Calculated properties

At the r²SCAN level, a (11-20)-oriented 15R-ZnS surface (3.8 Å film) (remark: doubtful: it includes the strain energy of another functional's geometry) shows a surface energy σ of 0.44 J m-2. According to PBEsol, the (100) surface of CaMnZn2 [P4/nmm] (8.1 Å film) has a surface energy σ of 0.28 J m-2. At the PBEsol level, the (111) surface plane of damiaoite (PtIn2) (11.0 Å film) shows a surface energy σ of 0.89 J m-2. According to PBE, a (010)-oriented Ti5CN4 surface [#71] (6.4 Å film) has a surface energy σ of 1.29 J m-2. According to PET-OMat-S (machine-learned potential), a (100)-oriented Ta2Nb3N5 surface [#5] (10.3 Å film) has a surface energy σ of 2.71 J m-2. According to r²SCAN, a (11-20)-oriented Cd4S3Se surface [#156] (10.6 Å film) (remark: doubtful: it includes the strain energy of another functional's geometry) has a surface energy σ of 0.39 J m-2. According to r2SCAN+D3(BJ), a (010)-oriented MgIn2 surface [#12] (4.3 Å film) (remark: doubtful: it includes the strain energy of another functional's geometry) has a surface energy σ of 0.79 J m-2. At the PBE level, a (010)-oriented BiSbTe4 surface [#12] (9.2 Å film) (remark: doubtful: it includes the strain energy of another functional's geometry) shows a surface energy σ of 0.10 J m-2. At the r²SCAN level, a (111)-oriented L12 Fe3Pt surface [#221] (8.6 Å film) (remark: doubtful: it includes the strain energy of another functional's geometry) shows a surface energy σ of 2.09 J m-2. At the MACE-MPA-0 (machine-learned potential) level, the (11-20) surface of Zn3STe2 [P3m1] (6.2 Å film) shows a surface energy σ of 0.20 J m-2. At the PBEsol level, a (110)-oriented chalcopyrite CuAlS2 surface (5.7 Å film) (remark: doubtful: it includes the strain energy of another functional's geometry) shows a surface energy σ of 0.57 J m-2. According to PBE, a (001)-oriented rock-salt PbSe surface [#225] (12.4 Å film) (remark: doubtful: it includes the strain energy of another functional's geometry) has a surface energy σ of 0.16 J m-2.